| formula | symmetry | case | theory | remark | specific surface energy [J/m^2] |
|---|---|---|---|---|---|
| Sc₃Ru₄Sn | P4/mmm | (112) slab | r2SCAN meta-GGA | - | 1.92 |
| Fe₂Ni | P3̄m1 | (011̄1) slab | r2SCAN meta-GGA | - | 2.21 |
| La₁₂Sc₇Ga₁₂SbO₄₈ | R3̄ | (101̄1) slab | r2SCAN meta-GGA | may be polar | 1.47 |
| Zr2S | P63/mmc | (10-10) surface | r2SCAN meta-GGA | - | 1.68 |
| antiperovskite Ca₃BiN | - | (100) slab | r2SCAN meta-GGA | may be polar | 0.99 |
| NaLiBeF4 | I-4 | (001) surface | r2SCAN meta-GGA | - | 0.29 |
| orthorhombic ZnGeN2 | Pna21 | (120) surface | r2SCAN meta-GGA | - | 1.85 |
| ordered ZnGa₀.₅Al₀.₅ | R3m | (0001) slab | r2SCAN+rVV10 | - | 0.69 |
| Ca₂Pt₃In | R3̄m | (101̄1) slab | DFT (PBEsol) | - | 1.22 |
| BaAg9 | C2/m | (20-1) surface | DFT (PBEsol) | - | 0.80 |
| ReRuB₂ | P6̄m2 | (112̄2) slab | r2SCAN meta-GGA | - | 3.06 |
| 1T''-vanadium ditelluride | - | (001) slab | r2SCAN+D4 | - | 0.19 |